1. RaI4 [P-1], (100) surface, 11.6 Å film: hybrid DFT (HSE06) computed band-gap energy 2.6 eV
2. Mg<sub>4</sub>Pt<sub>3</sub> (0001) [R-3m, No. 166], 14.1 Å film: GAM (remark: doubtful) electronic DOS in a window of about ±0.2 eV centered on the Fermi energy 0.379 states/eV per atom
3. Nb<sub>4</sub>Mo<sub>5</sub> [I4/mmm, No. 139], Hf atom occupying a Nb lattice site, 1 in 12: mBEEF electronic DOS in a window of about ±0.4 eV centered on the Fermi energy 0.622 states/eV per atom
4. Co<sub>2</sub>AgCu [R3m, No. 160]: DFT-PBEsol formation energy 0.2 eV atom⁻¹
5. BiSbGa<sub>2</sub>O<sub>6</sub> [Cm, No. 8]: WC computed band-gap energy 2.2 eV
6. HfZr<sub>2</sub>O [Pnna, No. 52], neutral Hf vacancy, 32-atom cell: DFT (LDA) electronic DOS in a window of about ±0.4 eV centered on the Fermi energy 0.660 states/eV per atom
7. Al1 Ga1 O6 Si2 [No. 157]: MACE-MPA-0 (machine-learned potential) incompressibility 145 GPa
8. Sn<sub>3</sub>Se<sub>4</sub> (110) [C2/m, No. 12], 3.8 Å film: DFT-PBEsol surface energy σ 0.4 J m⁻²
9. ScHfIrCo [F-43m, No. 216]: DFT (r2SCAN) electronic DOS in a window of about ±0.4 eV centered on the Fermi energy 0.329 states/eV per atom, spin polarization ratio near the Fermi energy 60.08 %, largest local spin magnetic moment μ<sub>spin</sub> 1.440 μ_B
10. Y<sub>3</sub>ScO<sub>6</sub> [Cmc2<sub>1</sub>, No. 36], neutral F interstitial, 40-atom cell: DFT-PBEsol computed widest DOS gap near the Fermi level E<sub>F</sub> 3.974 eV, computed energy separation between the highest filled and lowest empty states 0.000 eV
11. WSn3S5Se3 [Cm], neutral Se vacancy (site 2 of 3), 24-atom cell, from the pure elements: DFT-PBEsol defect formation energy -0.4 eV
12. Co2HfCSi [Cmcm], neutral C interstitial, 30-atom cell: r2SCAN+rVV10 electronic DOS in a window of about ±0.4 eV centered on the Fermi energy 0.615 states/eV per atom